| Compound | Case | Method | Remark | Result |
|---|---|---|---|---|
| amorphous GeS2 | one HCl molecule, at one cell's lowest site, centred 2.92 Å from the nearest atom of the undisturbed glass, closest contact H to S 2.12 Å, at rest | r2SCAN+rVV10 | a learned potential made the glass; for the intact gas, which may also react with the glass | overall charge on the molecule by Bader partitioning -0.08 e; intramolecular bond length 1.323 Å; greatest distance moved by any atom of the glass 0.51 Å; deformation energy of the glass 0.10 eV |
| amorphous MgSiO3 | one H2O molecule, at one cell's lowest site, centred 2.52 Å from the nearest atom of the undisturbed glass, closest contact H to O 1.73 Å, at rest | r2SCAN+rVV10 | a learned potential made the glass; for the intact gas, which may also react with the glass | overall charge on the molecule by Bader partitioning -0.04 e; maximum bond length in the molecule 1.002 Å; greatest distance moved by any atom of the glass 0.46 Å; deformation energy of the glass 0.37 eV |
| glassy As$_{2}$Se$_{3}$ | one CH4 molecule, at one cell's bottleneck, in a ring of 6 As and 5 Se atoms, centred 2.08 Å from the nearest atom of the undisturbed glass, closest contact H to As 2.60 Å, at the transition state | r2SCAN+rVV10 | a learned potential made the glass; one of the path's saddles is unconfirmed, so the barrier may be too low; a lower path may be missing | overall charge on the molecule by Bader partitioning -0.05 e; maximum bond length in the molecule 1.092 Å; greatest distance moved by any atom of the glass 1.05 Å; deformation energy of the glass 0.78 eV |
| glassy Al$_{3}$O$_{3}$N | one N2 molecule, at one cell's bottleneck, in a ring of 6 Al, 1 N and 5 O atoms, centred 0.91 Å from the nearest atom of the undisturbed glass, closest contact N to Al 2.17 Å, at the transition state | r2SCAN+rVV10 | a learned potential made the glass; bonds of the glass change; for the intact gas, which may also react with the glass | overall charge on the molecule by Bader partitioning -0.20 e; intramolecular bond length 1.119 Å; greatest distance moved by any atom of the glass 1.91 Å; deformation energy of the glass 3.21 eV; residual network strain energy once the penetrant is removed 0.84 eV |
| amorphous Si$_{40}$O$_{70}$ (SiOₓ, x = 1.75) | one NH3 molecule, at one cell's bottleneck, in a ring of 8 Si and 8 O atoms, centred 2.12 Å from the nearest atom of the undisturbed glass, closest contact H to O 2.26 Å, at the transition state | r2SCAN+rVV10 | the glass is a bond-switching model | overall charge on the molecule by Bader partitioning 0.03 e; maximum bond length in the molecule 1.016 Å; greatest distance moved by any atom of the glass 0.59 Å; deformation energy of the glass 0.63 eV |
| glassy Hf$_{2}$Si$_{2}$O$_{5}$N$_{2}$ | one H2 molecule, guest at the saddle point, in the migration bottleneck of one glass model, centred 1.77 Å from the nearest atom before gas insertion, tightest contact H to O 1.83 Å | r2SCAN+rVV10 | a learned potential made the glass; bonds of the glass change; what the saddle joins is unconfirmed; the barrier is only a lower bound for its path | overall charge on the molecule by Bader partitioning -0.03 e; intramolecular bond length 0.761 Å; greatest distance moved by any atom of the glass 0.49 Å; deformation energy of the glass 0.87 eV |
| amorphous Si$_{44}$O$_{66}$ (SiOₓ, x = 1.5) | one N2 molecule, at one cell's bottleneck, in a ring of 7 Si and 7 O atoms, centred 2.27 Å from the nearest atom of the undisturbed glass, closest contact N to O 2.54 Å, at the transition state | r2SCAN+rVV10 | the glass is a bond-switching model; the top is approximate, as no saddle converged | overall charge on the molecule by Bader partitioning -0.03 e; intramolecular bond length 1.112 Å; greatest distance moved by any atom of the glass 0.40 Å; deformation energy of the glass 0.40 eV |
| glassy Sc$_{2}$O$_{3}$ | one N2 molecule, at one cell's bottleneck, in a ring of 4 Sc and 4 O atoms, centred 0.56 Å from the nearest atom of the undisturbed glass, closest contact N to Sc 2.19 Å, at the transition state | r2SCAN+rVV10 | a learned potential made the glass; bonds of the glass change; for the intact gas, which may also react with the glass; a lower path may be missing | overall charge on the molecule by Bader partitioning -0.24 e; intramolecular bond length 1.123 Å; greatest distance moved by any atom of the glass 2.01 Å; deformation energy of the glass 2.69 eV; residual network strain energy once the penetrant is removed 0.20 eV |
| glassy GeO$_{2}$ | one triplet O2 molecule, at one cell's bottleneck, in a ring of 8 Ge and 8 O atoms, centred 2.1 Å from the nearest atom of the undisturbed glass, closest contact O to O 2.54 Å, at the transition state | r2SCAN+rVV10 | a learned potential made the glass; the search can miss sites where the gas takes an electron or reacts | overall charge on the molecule by Bader partitioning -0.04 e; fraction of the free-molecule spin retained on the molecule 0.98; intramolecular bond length 1.222 Å; greatest distance moved by any atom of the glass 0.45 Å; deformation energy of the glass 0.26 eV |
| amorphous Ta3N5 | one H2 molecule, at one cell's lowest site, centred 2.58 Å from the nearest atom of the undisturbed glass, closest contact H to N 2.45 Å, at rest | r2SCAN+rVV10 | a learned potential made the glass; for the intact gas, which may also react with the glass | overall charge on the molecule by Bader partitioning -0.02 e; intramolecular bond length 0.745 Å; greatest distance moved by any atom of the glass 0.05 Å; deformation energy of the glass 0.03 eV |
| glassy La$_{2}$Hf$_{2}$O$_{7}$ | one H2O molecule, at rest in the lowest-energy site of one cell, centered 2.39 Å from the nearest atom of the pristine glass, shortest contact H–O 1.41 Å | r2SCAN+rVV10 | a learned potential made the glass; for the intact gas, which may also react with the glass; a lower site may be missing | overall charge on the molecule by Bader partitioning -0.07 e; maximum bond length in the molecule 1.060 Å; greatest distance moved by any atom of the glass 0.30 Å; deformation energy of the glass 0.47 eV |
| organosilicate glass (SiCOH) with CH3/Si = 1 (Si$_{22}$C$_{22}$O$_{33}$H$_{66}$ model) | one NO molecule, at rest in the lowest-energy site of one cell, centered 2.36 Å from the nearest atom of the pristine glass, shortest contact O–H 2.67 Å | r2SCAN+rVV10 | the glass is a bond-switching model; the search can miss sites where the gas takes an electron or reacts | overall charge on the molecule by Bader partitioning -0.02 e; fraction of the free-molecule spin retained on the molecule 0.99; intramolecular bond length 1.167 Å; greatest distance moved by any atom of the glass 0.33 Å; deformation energy of the glass 0.02 eV |